First-principles data

[r2SCAN meta-GGA] GaAs (F-43m), ordered alloy with Al substituting for 1 of 8 Ga atoms, neutral Ga7AlAs8 cell of symmetry F-43m, in shear on (111) along [11-2], other stresses relaxed: ε⊥ (normal to the slip plane) at shear strain γ = 21% = 0.1 %, ε⊥ (normal to the slip plane) at shear strain γ = 24.5% = 0.0 %, ε⊥ (normal to the slip plane) at shear strain γ = 28% = -0.2 %, ε⊥ (normal to the slip plane) at shear strain γ = 31.5% = -0.5 %, ε⊥ (normal to the slip plane) at shear strain γ = 35% = -0.8 %, ε⊥ (normal to the slip plane) at shear strain γ = 38.5% = -1.3 %
[r2SCAN meta-GGA] NbSi2 (P6222), C40 structure, in shear on (0001) along [-12-10], other stresses relaxed: ε⊥ (normal to the slip plane) at shear strain γ = 21% = 2.3 %, ε⊥ (normal to the slip plane) at shear strain γ = 21.4% = 2.3 %, ε⊥ (normal to the slip plane) at shear strain γ = 21.9% = 2.4 %, ε⊥ (normal to the slip plane) at shear strain γ = 22.3% = 2.5 %, ε⊥ (normal to the slip plane) at shear strain γ = 22.8% = 2.4 %, ε⊥ (normal to the slip plane) at shear strain γ = 24.5% = 1.6 %